DFT results

Task: estimate the r²SCAN+DMFT at 600 K with a fixed double counting, paramagnetic result for Co2Pd3Zn4 (P-3m1).
Answer: DMFT-calculated electronic gap of the paramagnet 0.0 eV

Q: What does PBEsol+DMFT at 600 K with a fixed double counting, paramagnetic give for Co6PtRh (Fm-3m) (double counting: fixed, bands: pbesol, kelvin: 600)?
A: The DMFT-calculated electronic gap of the paramagnet is 0.0 eV, the DFT+DMFT mass enhancement factor is 2.35, the Sommerfeld constant per formula unit calculated within DMFT is 124.7 mJ/(mol K²), the largest long-time local moment (z component, paramagnetic DMFT) is 0.93 μB and the maximum instantaneous local moment along a single axis (DMFT) is 1.69 μB.

Q: What does PBEsol+DMFT at 600 K with a fixed double counting, paramagnetic give for CoCrLuSi2 (P4/nmm) (double counting: fixed, bands: pbesol, kelvin: 600)?
A: The DMFT-calculated electronic gap of the paramagnet is 0.0 eV, the DFT+DMFT mass enhancement factor is 2.66, the Sommerfeld constant per formula unit calculated within DMFT is 31.1 mJ/(mol K²), the long-lived local magnetic moment (DMFT) is 1.53 μB and the instantaneous local moment from dynamical mean-field theory is 2.52 μB.

Task: estimate the r²SCAN+DMFT at 600 K with a fixed double counting, paramagnetic result for BCoFe (Fmmm) (double counting: fixed, kelvin: 600).
Answer: DMFT-calculated electronic gap of the paramagnet 0.0 eV

Task: estimate the PBEsol+DMFT at 600 K with a fixed double counting, paramagnetic result for CCr6Ga2GeN2 (Cmcm).
Answer: DMFT-calculated electronic gap of the paramagnet 0.0 eV, DFT+DMFT mass enhancement factor 3.84, Sommerfeld constant per formula unit calculated within DMFT 134.3 mJ/(mol K²), instantaneous local moment from dynamical mean-field theory 2.65 μB and long-lived local magnetic moment (DMFT) 1.87 μB

Task: estimate the PBEsol+DMFT at 600 K with a fixed double counting, paramagnetic result for Fe8Nb3Sc (P3m1) (double counting: fixed, bands: pbesol, kelvin: 600).
Answer: DMFT-calculated electronic gap of the paramagnet 0.0 eV, DFT+DMFT mass enhancement factor 1.99, Sommerfeld constant per formula unit calculated within DMFT 106.9 mJ/(mol K²), largest long-time local moment (z component, paramagnetic DMFT) 0.89 μB and maximum instantaneous local moment along a single axis (DMFT) 2.03 μB

Task: estimate the PBEsol+DMFT at 600 K with a fixed double counting, paramagnetic result for Ga2NiS5Sc (R3m).
Answer: DMFT-calculated electronic gap of the paramagnet 0.0 eV, DFT+DMFT mass enhancement factor 3.92, Sommerfeld constant per formula unit calculated within DMFT 17.1 mJ/(mol K²), maximum instantaneous local moment along a single axis (DMFT) 1.05 μB and largest long-time local moment (z component, paramagnetic DMFT) 0.67 μB

Q: What does PBEsol+DMFT at 600 K with a fixed double counting, paramagnetic give for Co2HfIn (Fm-3m) (double counting: fixed, bands: pbesol, kelvin: 600)?
A: The DMFT-calculated electronic gap of the paramagnet is 0.0 eV, the DFT+DMFT mass enhancement factor is 2.02, the Sommerfeld constant per formula unit calculated within DMFT is 32.2 mJ/(mol K²), the largest long-time local moment (z component, paramagnetic DMFT) is 0.49 μB and the maximum instantaneous local moment along a single axis (DMFT) is 1.47 μB.